Within r2SCAN, barium silver gold nitride (Ba8AgAu2N) (space group Cmmm, orthorhombic) is found to have an imaginary part of the interband dielectric function at 0.5 eV of 41, an imaginary part of the interband dielectric function at 0.75 eV of 33, an imaginary part of the interband dielectric function at 1 eV of 25, an imaginary part of the interband dielectric function at 1.25 eV of 18, an imaginary part of the interband dielectric function at 1.5 eV of 13 and an imaginary part of the interband dielectric function at 2 eV of 6.0.

Within HSE06, Cs2KZrF6 (space group R-3) is found to have a calculated band-gap energy of 1.88 eV.

tantalum vanadium selenide (TaVSe3) (space group C2/m, monoclinic) was studied in HSE06, where its calculated direct band gap equals 0.20 eV.

Within r2SCAN shifted to the HSE06 gap, Bi2MgTiO6 (space group R3) is found to have a refractive index perpendicular to the c axis at 589 nm of 2.48 and a c-axis refractive index at 589 nm of 2.37.

MgGa2SnO6 (space group R3) was studied in r2SCAN, where its r2SCAN band gap without spin-orbit coupling equals 3.28 eV.

Hf15SiO32 (space group P1) was studied in r2SCAN, where its elastic stiffness C24 equals -11.2 GPa, its elastic stiffness C25 equals -11.9 GPa, its elastic stiffness C26 equals -6.9 GPa, its elastic stiffness C34 equals -17.2 GPa, its elastic stiffness C35 equals -23.9 GPa and its elastic stiffness C36 equals -27.7 GPa.

iron palladium iodide (Fe2PdI8) (space group C2/m, monoclinic) was studied in HSE06, where its largest absolute integrated magnetization in any Fe atomic sphere equals 3.84 Bohr magnetons and its largest absolute integrated magnetization in any I atomic sphere equals 0.15 Bohr magnetons.

Ba2CuO2F2 (space group I4/mmm, tetragonal) was studied in r2SCAN, where its in-plane (ab) electron effective mass equals 0.65 mₑ.

Within r2SCAN, YRhBN (space group P4/nmm) is found to have an ε′(633 nm) of 4.9 and a dielectric loss factor ε″ at 633 nm wavelength of 11.

Tl6At5Br (space group C2/m, monoclinic) was studied in r2SCAN+rVV10, where its Tl 6s PDOS per atom integrated over occupied states equals 2.0, its thallium 6s band centre (filled states only, valence band top at zero) equals -4.48 eV, its Tl 6p PDOS per atom integrated over occupied states equals 1.0, its At 6p PDOS per atom integrated over occupied states equals 5.1, its astatine 6p band centre (filled states only, valence band top at zero) equals -1.60 eV and its Br 4p PDOS per atom integrated over occupied states equals 5.4.

Ba4Sb2O9 (space group P6_3/m, hexagonal) was studied in r2SCAN, where its shear modulus of elasticity equals 34.5 GPa, its Young's modulus equals 90.6 GPa, its ν equals 0.31, its density equals 5.86 g/cm^3, its bulk modulus equals 79.0 GPa and its universal anisotropy factor A_U equals 0.14.

Within r2SCAN+rVV10, C4H6Cl2CuN2O2 (space group Pc) is found to have an effective valence band density of states (300 K) of 7.2e+20 cm^-3, an energy offset ΔE to the next same-spin valence band of 0.00 eV and a depth of the opposite-spin valence-band top below the VBM of 0.29 eV.

Within r2SCAN+U shifted to the HSE06 gap, PaWO4 (space group I-4m2) is found to have a calculated absorption threshold measured from the band-gap energy of 0.21 eV, an energy at which direct absorption first reaches 10 per micrometre of 2.38 eV, an α_dir(589 nm) of 5.1 per μm and a maximum theoretical PV efficiency for a 0.5-micrometer-thick absorber (direct absorption only) of 21.0 %.

Within r2SCAN, Ca5Ir2Bi (space group I4/mcm) is found to have an average volume of calcium atoms by Bader partitioning of 16.2 Å^3, an average volume of iridium atoms by Bader partitioning of 39.0 Å^3 and an average volume of bismuth atoms by Bader partitioning of 62.4 Å^3.

U2SbN2 (space group I4/mmm, tetragonal) was studied in r2SCAN, where its imaginary part of the interband dielectric function at 0.5 eV equals 18, its imaginary part of the interband dielectric function at 0.75 eV equals 17, its imaginary part of the interband dielectric function at 1 eV equals 17, its imaginary part of the interband dielectric function at 1.25 eV equals 17, its imaginary part of the interband dielectric function at 1.5 eV equals 13 and its imaginary part of the interband dielectric function at 2 eV equals 13.

LiRuF5 (space group C2/c) was studied in r2SCAN, where its heat of formation equals -2.33 eV/atom.